Computed values

CaSr4B3N6 (Im-3m, cubic) by r²SCAN → ⟨V_Bader⟩(Sr) 18.2 Å3, ⟨V_Bader⟩(Ca) 11.4 Å3, ⟨V_Bader⟩(B) 4.0 Å3, ⟨V_Bader⟩(N) 20.5 Å3
InLa2CaC (P4/mmm, tetragonal) by r²SCAN → ⟨V_Bader⟩(Ca) 15.5 Å3, ⟨V_Bader⟩(La) 26.0 Å3, ⟨V_Bader⟩(In) 50.9 Å3, ⟨V_Bader⟩(C) 20.1 Å3
InAgNaCl6 (P312, trigonal) by r2SCAN+rVV10 → ⟨V_Bader⟩(Na) 9.3 Å3, ⟨V_Bader⟩(Ag) 16.3 Å3, ⟨V_Bader⟩(In) 13.5 Å3, ⟨V_Bader⟩(Cl) 30.1 Å3
PdRuY4 (C2/c, monoclinic) by r²SCAN → ⟨V_Bader⟩(Y) 20.7 Å3, ⟨V_Bader⟩(Ru) 32.0 Å3, ⟨V_Bader⟩(Pd) 39.3 Å3
GaIrLi2 (F-43m, cubic) by r²SCAN → ⟨V_Bader⟩(Li) 3.1 Å3, ⟨V_Bader⟩(Ir) 29.6 Å3, ⟨V_Bader⟩(Ga) 16.5 Å3
Y2MoO10Se2 (P-1, triclinic) by r²SCAN → ⟨V_Bader⟩(Y) 12.2 Å3, ⟨V_Bader⟩(Mo) 10.2 Å3, ⟨V_Bader⟩(Se) 13.4 Å3, ⟨V_Bader⟩(O) 14.0 Å3
Nb2Co21B6 (Fm-3m) by r²SCAN → ⟨V_Bader⟩(Nb) 12.3 Å3, ⟨V_Bader⟩(Co) 10.3 Å3, ⟨V_Bader⟩(B) 7.4 Å3
Al2Ga12Mg5 (C2/m, monoclinic) by r²SCAN → ⟨V_Bader⟩(Mg) 7.5 Å3, ⟨V_Bader⟩(Ga) 24.0 Å3, ⟨V_Bader⟩(Al) 14.3 Å3
La3RuGa3Ge2 (P-62m) by r²SCAN → ⟨V_Bader⟩(La) 22.5 Å3, ⟨V_Bader⟩(Ru) 22.2 Å3, ⟨V_Bader⟩(Ga) 19.3 Å3, ⟨V_Bader⟩(Ge) 27.2 Å3
ZnBiO3 (P-1, triclinic) by r²SCAN → ⟨V_Bader⟩(Bi) 15.4 Å3, ⟨V_Bader⟩(Zn) 9.2 Å3, ⟨V_Bader⟩(O) 12.5 Å3
Np2PaNa3Se6 (C2/m, monoclinic) by r2SCAN+rVV10 → ⟨V_Bader⟩(Na) 9.5 Å3, ⟨V_Bader⟩(Pa) 22.2 Å3, ⟨V_Bader⟩(Np) 22.4 Å3, ⟨V_Bader⟩(Se) 36.6 Å3
Sn4CuPd3Ba2 (P-4m2, tetragonal) by r²SCAN → ⟨V_Bader⟩(Ba) 26.2 Å3, ⟨V_Bader⟩(Pd) 24.1 Å3, ⟨V_Bader⟩(Cu) 18.3 Å3, ⟨V_Bader⟩(Sn) 25.0 Å3